Simulation summary

ωB97M-V//ωB97X-D3(BJ) run on gaseous [AlI3]2, name: aluminium triiodide dimer finished: cation relaxation energy (E_rearranged − E_neutral geometry) = -0.91 eV, energy change of the anion on optimisation from the neutral geometry to a rearranged minimum = -1.34 eV
ωB97M-V//ωB97X-D3(BJ) run on gaseous W(vinyl)Cl5, name: pentachloro(vinyl)tungsten finished: cation relaxation energy (E_rearranged − E_neutral geometry) = -2.82 eV, energy of the optimised anion relative to the vertically formed anion = -0.31 eV
ωB97M-V//ωB97X-D3(BJ) run on gaseous TeOF2, name: difluorooxotellurium finished: energy change on structural relaxation of the cation after vertical ionization = -0.46 eV, energy of the optimised anion relative to the vertically formed anion = -1.47 eV
ωB97M-V//ωB97X-D3(BJ) run on gaseous Re(OH)2, name: dihydroxorhenium (remark: a ground state's spin is unsure) finished: energy change on structural relaxation of the cation after vertical ionization = -0.41 eV, energy of the optimised anion relative to the vertically formed anion = -0.55 eV